Within r2SCAN, a Ga atom (bonded to 4 O; 2.81 Å from the defect) at interstitial H (charge +1; as a hydroxyl; nearest metals Zn at 2.3 Å, Zn at 2.4 Å, Ga at 2.5 Å, Ga at 2.8 Å and In at 3.2 Å) in a-InGaZnO4 obtained at a quenching rate of 270 K ps⁻¹ (remark: not checked against measurements; a learned potential made the glass; without the cell's charged background, about 0.2 eV higher per unit of positive charge; with the core hole its sign may differ) is found to have an initial-state ΔBE(Ga 1s) vs. the Ga mean in the defect-free film of 0.30 eV and an initial-state Ga 1s core-level binding energy shift relative to the same atom in the defect-free structure of 0.36 eV.